When thortveitite-type magnesium pyroarsenate (C2/m) is calculated with SOGGA (remark: doubtful: it includes the strain energy of another functional's geometry), the formation energy is -1.88 eV/atom.
When orthorhombic Nb₃Ru₅Cu₄ (Pmmm) is calculated with PBEsol, the formation energy is -0.09 eV/atom.
We ran MACE-MPA-0 (machine-learned potential) on trigonal IrCoCu₂Al₆ (P3̄m1) (0% unlike-species pairs, P3̄m1 ordering) and found that its formation energy is -0.48 eV/atom.
When orthorhombic WVRe₂Te₈ (Imm2) is calculated with SG4 (remark: doubtful: it includes the strain energy of another functional's geometry), the formation energy is -0.02 eV/atom.
When rhombohedral CdHgZn₃O₅ (R3m) is calculated with r2SCAN, the formation energy is -1.22 eV/atom.
We ran HSE06 on monoclinic BaSr₂Zn₃O₆ (C2) and found that its formation energy is -2.13 eV/atom.
When cubic NaAu₃TiTe₄ (P4̄3m) is calculated with HSE06 (remark: doubtful: it includes the strain energy of another functional's geometry), the formation energy is -0.52 eV/atom.
When CaLa2Zn6 (P6/mmm) is calculated with SG4, the formation energy is -0.28 eV/atom.
When weberite-type La₃NbO₇ (Pnma) is calculated with r2SCAN, the formation energy is -3.58 eV/atom.
When Pb2SnNb3O9 (Cmmm) is calculated with PBEsol, the formation energy is -2.08 eV/atom.
When tetragonal In₂AsSb (P4/nmm) (relaxed from P4/nmm) is calculated with SevenNet-0 (machine-learned potential), the formation energy is -0.01 eV/atom.
We ran HSE06 on tetragonal MgPd₅Al₄ (P4/mmm) and found that its formation energy is -1.03 eV/atom.
We ran BEEF-vdW on tetragonal LaAgIn₅ (P4/mmm) and found that its formation energy is -0.25 eV/atom.
When MgLi2SiTe4 (I-42m) is calculated with LDA (remark: doubtful: it includes the strain energy of another functional's geometry), the formation energy is -0.58 eV/atom.
We ran vdW-DF-C09 on orthorhombic MnFe₂Ni₅ (Cmmm) (remark: doubtful: it includes the strain energy of another functional's geometry) and found that its formation energy is -0.02 eV/atom.
We ran PBEsol on hexagonal ReCo₃ (P6₃/mmc) and found that its formation energy is -0.05 eV/atom.